Computed values

r2SCAN ΔSCF on r2SCAN+rVV10 geometries predicts that a surface Pt atom (bonded to 9 Pt, and to N of the adsorbate; 0.1 Å above the adsorbate-free surface's top heavy atom) beside intact adsorbed NH3 on bare Pt(111) slab (at a coverage of 0.94/nm²) has a BE(Pt 4f7/2) relative to the Fermi edge with single-line experimental calibration of 71.44 eV, a Pt 4f7/2 binding energy shift relative to the substrate peak of 0.37 eV, an initial-state Pt 4f7/2 chemical shift referenced to the substrate signal of 0.27 eV and a final-state (screening) contribution to the Pt 4f7/2 binding energy shift from the substrate line of 0.10 eV.